borosilicate glass with four B to 15 Si (modelled as Si30B8O72), reaction B-O + H2O → B-OH + H-O of one molecule with one B-O bond, at one 1.36 Å bond picked as typical, with the attacked B bonded to 3 O, and the leaving O to 1 B and 1 Si at an angle of 125° to the bond, with the molecule beside it, before it reacts; r²SCAN+rVV10 (remark: the glass is a bond-switching model); Bader charge of the attacked B: 2.44 e; Bader charge of the leaving O: -1.62 e; Bader charge of the molecule's O: -1.32 e; Bader charge of the transferred H: 0.67 e
borophosphosilicate glass with three B and two P to 14 Si (modelled as Si28B6P4O75), reaction B-O + HF → B-F + H-O of one molecule with one B-O bond, at one 1.35 Å bond picked for a low transition state, with the attacked B bonded to 3 O, and the leaving O to 1 B and 1 Si at an angle of 155° to the bond, before the molecule comes; r²SCAN+rVV10 (remark: the glass is a bond-switching model); Bader charge of the attacked B: 2.43 e; Bader charge of the leaving O: -1.63 e
Si28B24N54C8H10 model of amorphous SiBCN with 8 at.% hydrogen, reaction B-C + H2 → B-H + H-C of one molecule with one B-C bond, at one 1.64 Å bond picked for a low transition state, with the attacked B bonded to 1 N and 2 C, and the leaving C to 2 B and 2 Si at angles of 91°, 117° and 121° to the bond, with the molecule beside it, before it reacts; r²SCAN+rVV10 (remark: the glass is a bond-switching model); Bader charge of the attacked B: 1.92 e; Bader charge of the leaving C: -2.56 e; Bader charge of the molecule's attacking H: -0.03 e; Bader charge of the transferred H: 0.02 e